We ran PBEsol ΔSCF on r²SCAN+rVV10 geometries on an F atom (bonded to Si of the surface; one of 2 alike) of reacted F2 (split into 2 × F (on Si)) on F-terminated Si(100)-(2×1) (one F per dimer atom) (coverage 0.85 × 10¹⁴ cm⁻²) (remark: other products may be lower) and found that its fluorine 1s ionisation energy referred to the adsorbate-free surface's vacuum level after calibration against a single measured line is 691.99 eV.
We ran GGA-PBEsol on bulk diffusion of S in fcc Ag (remark: the same calculation in r2SCAN missed its lab check) and found that its Q (formation + migration) is 1.38 eV.
We ran PBE0-D3(BJ) on the gas-phase reaction Nb(nPr)Cl4 → NbCl4 + nPr (remark: not checked against measurements) and found that its BDE at 298 K is 150.9 kJ/mol and its molar reaction entropy Δ_rS_m at 298 K and 1 bar is 197 J/(mol K).
When an O atom (neighbours Ga at 1.92 Å (which has 4 O), Zn at 1.98 Å (4 O), Zn at 2.04 Å (4 O), In at 2.24 Å (4 O); 3.11 Å from the defect) at an O vacancy (charge +1; the missing O was bonded to 1 In, 1 Ga and 1 Zn; nearest metals In at 2.3 Å, Zn at 2.6 Å, Zn at 2.8 Å, Ga at 2.9 Å and In at 3.1 Å) in reduced-density amorphous InGaZnO₄ (ρ = 5.24 g cm⁻³) is calculated with HSE06 on r²SCAN geometries (remark: not checked against measurements; a learned potential made the glass; it may ionize in a larger cell; this form is never the stable one in HSE06), the isotropic ¹⁷O hyperfine constant a_iso is -138 MHz, the ¹⁷O hyperfine principal value (smallest in magnitude) is -127 MHz, the principal value of A(¹⁷O) with the second-largest magnitude is -127 MHz and the largest-magnitude principal component of the oxygen-17 hyperfine interaction is -159 MHz.